## AlIn$_{5}$N$_{6}$ in P3m1, no. 156, neutral aluminum-on-indium antisite defect (AlIn) (site 2 of 5), 36-atom cell, from the pure elements
DFT-PBEsol results
energy of formation: -2.77 eV

## monoclinic Ga$_{2}$Se$_{3}$, niobium substituting for gallium (NbGa) (site 2 of 2), 1 in 12
DFT (LDA) results
remark: doubtful: it includes the strain energy of another functional's geometry
substitution energy E$_{sub}$: 1.70 eV

## AuMg$_{3}$N in Pm$\bar{3}$m, no. 221, neutral gold vacancy (VAu), 40-atom cell
rev-vdW-DF2 results
average DOS within approximately ±0.4 eV of the Fermi level: 0.302 states/eV per atom

## P$_{2}$Rh$_{5}$Y$_{2}$ in P4/mmm, no. 123, tellurium substituting for phosphorus (TeP), 1 in 8
DFT-PBEsol results
remark: doubtful: two programs disagree under PBEsol
substitution energy E$_{sub}$: 2.23 eV

## C$_{4}$NbTa$_{4}$Ti$_{3}$ in P3m1, no. 156, neutral niobium vacancy (VNb), 48-atom cell
DFT-HSE06 results
average DOS within approximately ±0.4 eV of the Fermi level: 0.484 states/eV per atom

## CLaO in C2/m, no. 12, arsenic substituting for carbon (AsC), 1 in 8
DFT-r2SCAN results
net spin magnetization integrated over the cell: 1 Bohr magnetons
largest local spin magnetic moment μ$_{spin}$: 0.245 Bohr magnetons

## BInP$_{2}$ in R3m, no. 160
PET-MAD-S 1.6 (machine-learned potential) results
c$_{44}$: 38.01 GPa
VRH Poisson's ratio: 0.285
empirical-model Hv: 6.755 GPa
v$_{L}$ (polycrystal): 5.881 km/s
polycrystalline transverse sound velocity: 3.224 km/s
Debye characteristic temperature from elastic data: 407.6 K

## MgNiSi in Pnma, no. 62
DFT-PBEsol results
average DOS within approximately ±0.4 eV of the Fermi level: 0.369 states/eV per atom
Hill-averaged shear modulus G$_{H}$: 56.58 GPa
VRH Young's modulus: 146.2 GPa
VRH Poisson's ratio: 0.292
v$_{L}$ (polycrystal): 6.621 km/s
polycrystalline transverse sound velocity: 3.586 km/s